Computed values

r²SCAN+rVV10 predicts that a trigonal PdTe2 (0001)/hexagonal MoTe2 (0001) junction, lattice match 2 (remark: this method failed a lab check: work of separation) has a work of separation of 0.314 J m-2. r²SCAN+rVV10 gives a tetragonal Nd2O2Te (103)/tetragonal Sm2O2Te (103) junction a work of separation of 1.89 J m-2, a shortest nearest-neighbour distance across the interface of 2.29 angstrom and a potential step due to the interface dipole of -0.0827 eV. r²SCAN+rVV10 gives a cubic NaCl (110)/rhombohedral KPrO2 (10-14) junction a work of separation of 0.408 J m-2, a shortest nearest-neighbour distance across the interface of 2.41 angstrom and a potential step due to the interface dipole of 1.18 eV. r²SCAN+rVV10 gives P63/mmc BN(0001) on C2/c CaGa4O7(20-1) a work of separation of 0.293 J m-2, a shortest nearest-neighbour distance across the interface of 2.38 angstrom and a potential step due to the interface dipole of -0.992 eV. r²SCAN+rVV10 predicts that an orthorhombic CaSnO3 (010)/monoclinic Al2O3 (100) junction has a work of separation of 2.24 J m-2, a shortest nearest-neighbour distance across the interface of 1.88 angstrom and a potential step due to the interface dipole of -0.235 eV. r²SCAN+rVV10 predicts that a hexagonal PbI2 (0001) [4H polytype]/rhombohedral KErTe2 (0001) junction has a work of separation of 0.226 J m-2, a shortest nearest-neighbour distance across the interface of 3.64 angstrom and a potential step due to the interface dipole of 1.43 eV. r²SCAN+rVV10 predicts that a cubic Li2Te (110)/cubic Li2AgSb (110) junction has a work of separation of 0.944 J m-2, a shortest nearest-neighbour distance across the interface of 2.80 angstrom and a potential step due to the interface dipole of -0.796 eV. r²SCAN+rVV10 gives a cubic YP (100)/cubic ZnSe (100) junction (remark: this method failed a lab check: work of separation) a work of separation of 1.10 J m-2. r²SCAN+rVV10 predicts that a cubic NaCl (100)/cubic BaO (100) junction has a work of separation of 0.564 J m-2, a shortest nearest-neighbour distance across the interface of 2.79 angstrom and a potential step due to the interface dipole of 1.41 eV. r²SCAN+rVV10 gives a cubic KMgF3 (100)/orthorhombic Zn2SnO4 (001) [spinel (100)] junction a work of separation of 0.822 J m-2, a shortest nearest-neighbour distance across the interface of 2.05 angstrom and a potential step due to the interface dipole of -0.118 eV. r²SCAN+rVV10 predicts that an orthorhombic BiTi8O7 (010)/orthorhombic BaCl2 (001) junction (remark: this method failed a lab check: work of separation) has a work of separation of 0.679 J m-2. r²SCAN+rVV10 predicts that Fm-3m AgBr(100) on Fm-3m RbI(100) has a work of separation of 0.317 J m-2, a shortest nearest-neighbour distance across the interface of 2.85 angstrom and a potential step due to the interface dipole of 1.33 eV. r²SCAN+rVV10 gives a rhombohedral CaCO3 (10-11)/orthorhombic BiNbO4 (010) junction, lattice match 2 a work of separation of 0.761 J m-2, a shortest nearest-neighbour distance across the interface of 2.37 angstrom and a potential step due to the interface dipole of 0.347 eV. r²SCAN+rVV10 predicts that a hexagonal LaCu2 (10-11)/hexagonal ZnO (10-10) junction (remark: this method failed a lab check: work of separation) has a work of separation of 2.45 J m-2. r²SCAN+rVV10 predicts that Ia-3 Y2O3(110) on Fd-3m Si(110) has a work of separation of 2.04 J m-2, a shortest nearest-neighbour distance across the interface of 1.71 angstrom and a potential step due to the interface dipole of -3.42 eV. r²SCAN+rVV10 gives P63/mmc Ru(10-11) on I41/amd HfSiO4(110) (remark: this method failed a lab check: work of separation) a work of separation of 1.43 J m-2. r²SCAN+rVV10 predicts that a tetragonal ZrO2 (101)/orthorhombic ZnGeN2 (100) junction, lattice match 2 has a work of separation of 1.69 J m-2, a shortest nearest-neighbour distance across the interface of 1.79 angstrom and a potential step due to the interface dipole of -0.407 eV. r²SCAN+rVV10 predicts that a hexagonal CaP (10-10)/orthorhombic Sb2Se3 (100) junction has a work of separation of 0.979 J m-2, a shortest nearest-neighbour distance across the interface of 2.59 angstrom and a potential step due to the interface dipole of -1.66 eV. r²SCAN+rVV10 predicts that Pm-3m ZrIr3(100) on Im-3m Fe(100) has a work of separation of 6.59 J m-2, a shortest nearest-neighbour distance across the interface of 2.55 angstrom and a ΔΦ (ZrIr3 relative to Fe) of 1.35 eV. r²SCAN+rVV10 gives a rhombohedral CdCl2 (0001)/hexagonal WSe2 (0001) junction a work of separation of 0.230 J m-2, a shortest nearest-neighbour distance across the interface of 3.57 angstrom and a potential step due to the interface dipole of -0.0259 eV. r²SCAN+rVV10 predicts that a rhombohedral PdCoO2 (01-12)/hexagonal Ti (10-10) junction has a work of separation of 4.96 J m-2, a shortest nearest-neighbour distance across the interface of 1.90 angstrom and a ΔΦ (PdCoO2 relative to Ti) of 1.10 eV. r²SCAN+rVV10 gives an orthorhombic MoO3 (100)/cubic GaAs (110) junction a work of separation of 0.411 J m-2, a shortest nearest-neighbour distance across the interface of 2.01 angstrom and a potential step due to the interface dipole of 1.23 eV. r²SCAN+rVV10 predicts that a cubic CaO (100)/orthorhombic Ca2GeO4 (100) junction has a work of separation of 0.959 J m-2, a shortest nearest-neighbour distance across the interface of 2.20 angstrom and a potential step due to the interface dipole of 0.777 eV. r²SCAN+rVV10 predicts that a cubic LaS (100)/orthorhombic V3B4 (001) junction has a work of separation of 2.27 J m-2, a shortest nearest-neighbour distance across the interface of 2.35 angstrom and a ΔΦ (LaS relative to V3B4) of -2.07 eV. r²SCAN+rVV10 gives Fm-3m NaF(100) on P-43m Cu3NbSe4(110) a work of separation of 0.354 J m-2, a shortest nearest-neighbour distance across the interface of 1.99 angstrom and a potential step due to the interface dipole of -1.55 eV. r²SCAN+rVV10 predicts that an orthorhombic CaCl2 (010)/orthorhombic SrY2O4 (001) junction has a work of separation of 0.810 J m-2, a shortest nearest-neighbour distance across the interface of 2.20 angstrom and a potential step due to the interface dipole of 1.77 eV. r²SCAN+rVV10 gives P4/mmm Ba2Nb5O9(001) on F-43m BeTe(110) (remark: this method failed a lab check: work of separation) a work of separation of 0.543 J m-2. r²SCAN+rVV10 predicts that P63/mmc Ti(10-10) on P63mc GaN(10-10) (remark: this method failed a lab check: work of separation) has a work of separation of 3.33 J m-2. r²SCAN+rVV10 gives I41/a BaMoO4(001) on F-43m CdS(100) a work of separation of 0.757 J m-2, a shortest nearest-neighbour distance across the interface of 2.41 angstrom and a potential step due to the interface dipole of -0.554 eV. r²SCAN+rVV10 predicts that a cubic SrCl2 (111)/trigonal Ge2Sb2Te5 (0001) junction has a work of separation of 0.174 J m-2, a shortest nearest-neighbour distance across the interface of 3.64 angstrom and a potential step due to the interface dipole of 0.108 eV. r²SCAN+rVV10 predicts that P42/mnm CoGa3(111) on P63/mmc BN(0001) (remark: this method failed a lab check: work of separation) has a work of separation of 0.351 J m-2. r²SCAN+rVV10 gives a cubic CaTe (100)/tetragonal SrS2 (100) junction, lattice match 2 a work of separation of 0.609 J m-2, a shortest nearest-neighbour distance across the interface of 2.87 angstrom and a potential step due to the interface dipole of -0.246 eV.